{"formula": "symmetric [11̄0] tilt grain boundary on the (112) plane of C11b MoSi₂ containing Zn in place of Mo", "case": "1.22 solute atoms/nm²", "xc": "r²SCAN", "minimum Zn-Si distance [Å]": 2.53, "minimum Zn-Mo distance [Å]": 2.98, "segregation-induced normal expansion of the grain boundary, relative to the undecorated boundary [Å]": 0.06}
{"formula": "gaseous [Zn(SiH3)2]2", "xc": "PBE0-D3(BJ)", "shortest Zn-Si bond length (center to ligand) [Å]": 2.364, "longest center-to-ligand Zn-Si distance [Å]": 2.990, "q_IAO of the central Zn [e]": 0.99, "QTAIM atomic charge q(Zn) at the central atom [e]": 0.28, "through-space distance between the two central atoms [Å]": 2.717}